According to rev-vdW-DF2, LiSbO₂ [P2₁/m, monoclinic] has a mean atomic volume of 14 A^3/atom.